First-principles data

Task: estimate the scalar-relativistic ωB97M-V result for an isolated neutral N–Ge atom pair (lowest-energy state found, with respect to the isolated atoms) (remark: not checked against measurements).
Answer: pair potential V(r) at r = 1.5 Å -2.811 eV

Task: estimate the CCSD(T)//ωB97X-D3(BJ) result for the gas-phase DEA reaction CH$_4$ + e⁻ → CH$_3$⁻ + H (remark: not checked against measurements).
Answer: minimum energy thermochemically required for the reaction at 0 K 4.38 eV

Q: What does CCSD(T)//ωB97X-D3(BJ) give for the gas-phase dissociative electron attachment e⁻ + AsH(NMe2) → As(NMe2) + H⁻ (remark: not checked against measurements; a ground state's spin is unsure)?
A: The minimum energy thermochemically required for the reaction at 0 K is 2.19 eV.

Task: estimate the r2SCAN+rVV10 result for H2S adsorbed on bare Ti(0001) (coverage 0.84 per nm², intact) (remark: the slab's magnetism is unchecked; the slab's magnetism is probably much exaggerated; at best metastable, as a reacted form is lower in r2SCAN+rVV10; some Bader basins are ill defined).
Answer: adsorbate net charge from Bader analysis -0.53 e

Task: estimate the ωB97M(2) with measured sublimation enthalpies result for the reaction IrH(CO)4(g) + 4 H2O(g) → Ir(s) + 4 CO2(g) + 9/2 H2(g) (remark: the same calculation in ωB97M-V missed its lab check).
Answer: reaction enthalpy at 298 K 0.51 eV

Q: What does scalar-relativistic r2SCAN give for an isolated pair of neutral B and Ag atoms (lowest electronic state found, spin-unrestricted)?
A: The ⟨S²⟩(R = 0.9 Å) is 0.00, the ⟨S²⟩(R = 1 Å) is 0.00, the ⟨S²⟩(R = 1.1 Å) is 0.00, the ⟨S²⟩(R = 1.2 Å) is 0.00, the ⟨S²⟩(R = 1.3 Å) is 0.00 and the ⟨S²⟩(R = 1.4 Å) is 0.00.

Q: What does a collision-limit estimate on CCSD(T)//PBE0-D3(BJ) give for the gas-phase reaction SiMe3Et → SiMe2Et + Me (remark: not checked against measurements)?
A: The upper bound on log10(k∞/s⁻¹) at 200 °C is -23.4, the upper bound on log10(k∞/s⁻¹) at 300 °C is -16.0 and the upper bound on log10(k∞/s⁻¹) at 400 °C is -10.9.

Task: estimate the rev-vdW-DF2 result for surface-bound MoH on silicon-terminated tetragonal MoSi$_2$(112).
Answer: q$_{ads}$ (Bader) -0.37 e, adsorbate-induced work function change, one adsorbate per 1.24 nm² -0.13 eV and upper end of the adsorbate's harmonic vibrational spectrum 1335 1/cm

Task: estimate the ωB97M(2)//PBE0-D3(BJ) result for the gas-phase reaction Ga(allyl)Me2 → GaMe2 + allyl (remark: not checked against measurements).
Answer: BDE at 298 K 257.8 kJ/mol

Task: estimate the r2SCAN on r2SCAN+rVV10 geometries result for the reaction Si-O + HF → Si-F + H-O of one molecule with one Si-O bond in porous methylated silica glass (SiCOH) containing two CH3 groups per three Si (modeled by Si$_{27}$C$_{18}$O$_{45}$H$_{54}$) (for one 1.62 Å Si–O bond selected for low transition-state energy, attacked Si coordinated by 3 O and 1 C, leaving O by 2 Si, Si–O–Si angle 136°) (remark: barely checked against measurements; the glass is a bond-switching model; probably about 0.2 eV too low, to judge by coupled cluster on molecules; the highest of 2 saddles).
Answer: reaction barrier measured from the free molecule and the empty glass 0.74 eV and activation barrier ΔE‡ referenced to the molecule's most stable precursor state at the bond 1.12 eV

Task: estimate the ωB97M-V//ωB97X-D3(BJ) result for the gas-phase dissociation MeSO3H⁺ → CH3SO2 + OH⁺ (parent molecule: methanesulfonic acid) (remark: not checked against measurements).
Answer: 0 K dissociation energy 5.88 eV

Task: estimate the LAK + Boltzmann transport with a constant relaxation time result for MoZn7 [Fm-3m] (r2SCAN structure) (remark: the same calculation in r2SCAN missed its lab check on Hall coefficients for a constant mean free path).
Answer: weak-field ordinary Hall coefficient at 295 K -5.32 ×10⁻¹⁰ m³/C

Task: estimate the DFT (r2SCAN) result for hafnium-site arsenic in monoclinic hafnium oxide [#14] (lowest formation energy configuration for each q) (remark: not checked against measurements).
Answer: lowest eigenvalue of the elastic dipole tensor in charge state +1, with the Fermi level at the VBM (positive for lattice expansion) -18.0 eV, intermediate principal value of the elastic dipole tensor (positive = expansive) for charge state +1, Fermi level at the VBM -5.0 eV and maximum eigenvalue of the elastic dipole tensor P$_{ij}$ for q = +1 and E$_F$ = E$_{VBM}$ (positive = expansive) 4.1 eV

Q: What does ωB97M-V/SMD//B3LYP-D4 with no outer waters give for aqueous-phase [Ce(C$_3$H$_3$O$_4$)(OH)(H$_2$O)$_6$]2+ (square antiprismatic, singlet, ligand bound by 1 carboxyl O, protonated at carboxyl O; ligand, in any protonation state: malonate)?
A: The IAO charge on Ce is 1.45 e, the intrinsic atomic orbital charge on the malonate ligand is -0.42 e, the average intrinsic atomic orbital (IAO) charge per coordinated water molecule is 0.19 e, the q$_{IAO}$(OH ligand) is -0.17 e and the charge of the most positive hydrogen atom in the intrinsic atomic orbital basis is 0.436 e.

Task: estimate the BEEF-vdW on rescaled rev-vdW-DF2 geometries result for N_Mo in Mo(100) (site depth 4.6 Å) (N moves off-site on relaxation) (remark: the same calculation in rev-vdW-DF2 missed its lab check on pure metals).
Answer: E$_{form}$(N_Mo) with respect to NH$_3$(g) − 3/2 H$_2$(g) and solid Mo 2.65 eV

Q: What does rev-vdW-DF2 give for an ordered monolayer of the carboxylic acid C5H10O2 (R-COOH → RCOO* + ½ H2, R = butyl) on bare Ru(0001) (3.97 molecules per nm², 1 per cell) (remark: this kind of calculation missed its lab check; such changes were mostly too negative)?
A: The work-function modification Δϕ due to the coating is -1.64 eV.

Q: What does r2SCAN on r2SCAN+rVV10 geometries give for an O atom (in a molecule with no bond to the surface; bonded to H and C; donating an H bond to O) of intact adsorbed acetic acid on dimerized Si(100) (2×1) fully covered by OH/H pairs, one per dimer, with the OH groups in line along one side of the row (surface coverage 0.85 nm⁻²) (remark: at best metastable, as a reacted form is lower)?
A: The ground-state partial charge on O from Bader analysis is -1.22 e, the Bader charge on core-ionised O, counting the hole's positive charge is -0.73 e and the Bader electrons gained by the adsorbate upon core-hole creation (overestimates the charge transfer) is 0.12.

Q: What does r2SCAN+rVV10 with HSE06 band edges give for a silicon interstitial defect in arsenic triselenide [#12] (remark: a lower state may be missing; this method missed its lab check on levels)?
A: The no-phonon line energy for electron trapping by the defect in charge state +4 is 0.59 eV.

Task: estimate the ωB97M-V//ωB97X-D3(BJ) result for the gas-phase ion-pair formation e⁻ + SiMe3(OPh) → SiMe2(OPh)⁺ + CH3⁻ + e⁻ (remark: not checked against measurements).
Answer: minimum energy thermochemically required for the reaction at 0 K 9.93 eV

Task: estimate the LAK on r2SCAN geometries result for an O atom (bonded to 1 In, 1 Ga and 1 Zn at 1.86 to 2.13 Å) in a-InGaZnO$_4$ model prepared by cooling at 3 K/ps (melt-quench model no. 4, without defects) (remark: such values missed their lab check; a learned potential made the glass; the sign means little, as η is near 1).
Answer: ¹⁷O NMR quadrupolar coupling parameter C_Q 2.68 MHz

Task: estimate the rev-vdW-DF2//r2SCAN+rVV10 result for (cyclopentadienyl)trimethoxohafnium adsorbed on clean (0001) surface of cobalt (0.84 nm² periodic slab model) (remark: this method missed its lab check on desorption; crowded by its periodic images).
Answer: ΔE$_{ads}$ for the molecularly adsorbed state (negative = stable) -1.53 eV

Task: estimate the r2SCAN-D4//ωB97X-D3(BJ) result for the gas-phase dissociation ZnMe2(PMe3) → ZnMe(PMe3) + CH3 (remark: not checked against measurements).
Answer: 0 K bond dissociation energy 2.88 eV

Q: What does DFT-LDA give for the P42/nmc tetragonal modification of Hf$_{0.5}$Zr$_{0.5}$O$_2$ (-3% biaxial strain relative to the polar phase's (111) plane, lowest-energy orientation for this phase, one Hf$_{16}$Zr$_{16}$O$_{64}$ SQS cell) (remark: the same calculation in r2SCAN+rVV10 missed its lab check; the tetragonal cell is distorted, and is tetragonal only on average)?
A: The relative energy with respect to the ferroelectric Pca2_1 film is -17.6 meV per formula unit.

Q: What does optB88-vdW//rev-vdW-DF2 give for Nb$_6$Zn$_7$ [#166] (remark: not checked against measurements)?
A: The heat of formation is -0.1 eV atom⁻¹.